Na at an Ir site in a-Ir₄₅Ta₅₅ (arithmetic mean over sites) was studied in RPBE on r²SCAN geometries (remark: not checked against measurements; a learned potential made the glass; only 2 sites gave a value; sites were chosen for an easy hop of the host's atom), where its binding energy with an adjacent iridium vacancy, positive when binding is favorable equals 0.08 eV.